Calculated properties

The (001) surface plane of AuI [P4₂/ncm, No. 138] was studied in DFT (r2SCAN), where its surface energy γ equals 0.04 J/m^2.
The (110) surface plane of Cr₃W₂O₁₅ [I-4, No. 82] (spin-restricted) was studied in DFT (r2SCAN), where its surface energy γ equals 0.26 J/m^2.
The (110) surface plane of BaBe(BF₄)F₃ [P2₁, No. 4] was studied in DFT (r2SCAN), where its surface energy γ equals 0.32 J/m^2.
The (20-1) surface of B3O3N [Cm] was studied in DFT (r2SCAN), where its surface energy γ equals 1.19 J/m^2.
The (11-22) surface plane of U₂Os₃Si [P6₃/mmc, No. 194] was studied in DFT (r2SCAN), where its surface energy γ equals 2.13 J/m^2.
The (100) surface plane of V₄O₅ [I4/m, No. 87] was studied in DFT (r2SCAN), where its surface energy γ equals 1.73 J/m^2.
Within DFT (r2SCAN), the (102) surface of TiMnH [Pmma] is found to have a surface energy γ of 1.86 J/m^2.
Within r2SCAN+rVV10, the (110) surface plane of MgSb₂S₄ [Pbam, No. 55] is found to have a surface energy γ of 0.17 J/m^2.
The (012) surface of Cr2Se2IBr [Pmm2] was studied in r2SCAN+rVV10, where its surface energy γ equals 0.35 J/m^2.
The (11-2) surface plane of Cu₃VO₄ [C2/c, No. 15] was studied in DFT (r2SCAN), where its surface energy γ equals 0.52 J/m^2.
The (10-11) surface plane of Cr₂GeB [P6₃/mmc, No. 194] was studied in DFT (r2SCAN), where its surface energy γ equals 1.76 J/m^2.
The (110) surface of L12 Mn3Ir [Pm-3m] was studied in DFT (r2SCAN), where its surface energy γ equals 2.18 J/m^2.
Within DFT (r2SCAN), the (102) surface plane of FeB-type MnB [Pnma, No. 62] is found to have a surface energy γ of 2.91 J/m^2.
The (111) surface of R-Nb2O5 [C2/m] was studied in DFT (r2SCAN), where its surface energy γ equals 0.81 J/m^2.
Within DFT (r2SCAN), the (011) surface plane of ordered Zr₀.₅Ti₀.₅CrGe [Pmn2₁, No. 31] is found to have a surface energy γ of 1.89 J/m^2.
In the lab, ZrC (Fm-3m) shows a mean surface energy of 0.9 J/m². Within DFT (r2SCAN), the (100) surface of rock-salt ZrC [Fm-3m] is found to have a surface energy γ of 1.71 J/m^2.
The (211) surface plane of SrPtH₃ [Pm-3m, No. 221] was studied in DFT (r2SCAN), where its surface energy γ equals 0.57 J/m^2.
Within DFT (r2SCAN), the (100) surface plane of EuYBiAuO₆ [P-1, No. 2] is found to have a surface energy γ of 0.73 J/m^2.
The (118) surface plane of Ta₂WNi₉ [I4/mmm, No. 139] (spin-restricted) was studied in DFT (r2SCAN), where its surface energy γ equals 2.75 J/m^2.
Within DFT (r2SCAN), the (10-12) surface plane of HfTi₂Ni₉ [P6₃/mmc, No. 194] (spin-restricted) is found to have a surface energy γ of 2.64 J/m^2.
The (013) surface plane of TiMnSi [Pnma, No. 62] was studied in DFT (r2SCAN), where its surface energy γ equals 2.19 J/m^2.
Within DFT (r2SCAN), the (10-10) surface plane of Na₇CaTi₈Te₁₆ [P-3m1, No. 164] is found to have a surface energy γ of 0.38 J/m^2.
The (311) surface plane of Y₄BiO₄I [Cmmm, No. 65] was studied in DFT (r2SCAN), where its surface energy γ equals 0.65 J/m^2.
Within DFT (r2SCAN), the (11-1) surface plane of Sm₂MoMn₃Ge₄ [Pm, No. 6] is found to have a surface energy γ of 0.96 J/m^2.